First-principles data

compound, symmetry, theory, principal EFG component V_zz at the Rh site [×10²¹ V/m²], EFG asymmetry parameter η at the Rh site, principal EFG component V_zz at the In site [×10²¹ V/m²], EFG asymmetry parameter η at the In site, In NQCC (absolute value) [MHz], highest-frequency In NQR line [MHz]
Ba8RhPt2In, P2/m, r2SCAN, -2.11, 0.91, 7.26, 0.77, 135, 21.5